According to r2SCAN+rVV10, one CO2 molecule in low-density amorphous SiO₂ (at the bottleneck in one periodic cell, closest contact 2.93 Å between O of the gas and O of the glass, opening centred 2.91 Å from the nearest atom of the undisturbed structure) (remark: not checked against measurements; the glass is a bond-switching model; one of the path's saddles is unconfirmed, so the barrier may be too low; the top is approximate, as no saddle converged) has a barrier to permeation (highest point of the easiest path through the glass, relative to the free gas) of -0.32 eV, a barrier to diffusion (highest point of the easiest path through the glass, relative to the lowest site) of 0.12 eV and a zero-point correction to the barrier to permeation of 0.02 eV.
According to r2SCAN, an O atom (bonded to 1 Ga and 3 Zn; 3.39 Å from the defect) at interstitial H (charge -1; as a hydroxyl; nearest metals Ga at 2.3 Å, Zn at 2.6 Å, Zn at 2.7 Å, Ga at 2.7 Å and Ga at 3.4 Å) in a-GaZnO (Ga:Zn = 1:5) (remark: such values missed their lab check; a learned potential made the glass; metals trap two of the electrons, and in HSE06 such forms are almost never as stable as charge +1) has a quadrupole coupling C_Q of ¹⁷O of 1.86 MHz and a field-gradient asymmetry η of 0.70.
According to r2SCAN ΔSCF on r2SCAN+rVV10 geometries, an N atom (in C11H24HfN3, which has no bond to the surface; bonded to H, 2 C and Hf; donating 2 H bonds to O) of reacted HfCp(NMe2)3 (turned into C11H24HfN3 (with H from the slab, with no bond to the surface)) on (111)-oriented TiN with O on every N site of the next growth layer and H attached to one of every three such O atoms (0.62 nm⁻² coverage) (remark: not checked against measurements; an idealized termination; other products may be lower) has an initial-state part of the N 1s shift (relative to N bonded to 2 C and Hf in gaseous HfCp(NMe2)3, a mean over 3 such atoms, after adding the adsorbate-free surface's work function) of 3.13 eV.
According to optB88-vdW//rev-vdW-DF2, scission of Al(CH₃)₂Br* into Al(CH₃)Br* and CH₃* on Al-terminated ZrAl₃ (110) in the D0₂₃ (ZrAl3-type) structure (remark: the same calculation in rev-vdW-DF2 missed its lab check; no saddle, as the path falls straight to the products; the top lies below the separated reactants or products) has an energy of the proposed path's top above the adsorbed reactant of -0.05 eV and an energy of the proposed path's top relative to the gas-phase reactant of -1.53 eV.